{"compound": "monoclinic VCrLi2O4", "space_group": "No. 12", "method": "r2SCAN+U shifted to the HSE06 gap", "principal refractive index at 589 nm (axis close to the bc-plane normal)": 1.95, "refractive index (589 nm, 6° from c)": 2.13, "index of refraction for b-polarized light (589 nm)": 2.34}
{"compound": "triclinic C16H48Si8", "space_group": "No. 2", "method": "HSE06 hybrid DFT", "calculated Eg [eV]": 4.4}
{"compound": "NbWB2", "space_group": "Amm2", "method": "r2SCAN meta-GGA", "calculated electronic band gap Eg with SOC included [eV]": 0.00}
{"compound": "orthorhombic OsOF4", "space_group": "No. 19", "method": "r2SCAN+rVV10 shifted to the HSE06 gap", "calculated E_onset − Eg [eV]": 0.10, "E_onset (direct absorption, α = 10/μm) [eV]": 3.00, "direct contribution to the absorption coefficient at 589 nm [per μm]": 0.00, "ideal solar cell efficiency for a 0.5 μm thick absorber with direct absorption only [%]": 9.8}
{"compound": "orthorhombic Al3Au4Ca2", "space_group": "No. 64", "method": "r2SCAN meta-GGA", "elastic shear modulus [GPa]": 27.9, "elastic modulus (E) [GPa]": 75.9, "negative ratio of transverse to axial strain": 0.36, "crystal density [g/cm³]": 8.98, "bulk modulus [GPa]": 89.1, "universal anisotropy index A^U": 1.3}
{"compound": "monoclinic NaAsP2O8", "space_group": "No. 12", "method": "r2SCAN meta-GGA", "shortest P–O distance [Å]": 1.47, "shortest As–O distance [Å]": 1.79, "shortest Na–O distance [Å]": 2.38}
{"compound": "rhombohedral V2CTe2", "space_group": "No. 166", "method": "r2SCAN+rVV10", "imaginary dielectric function ε2 (interband only) at 3 eV": 18, "imaginary dielectric function ε2 (interband only) at 5 eV": 7.6}
{"compound": "Fr2MoOF5", "space_group": "I4mm", "method": "r2SCAN+U", "V/N [Å3/atom]": 23}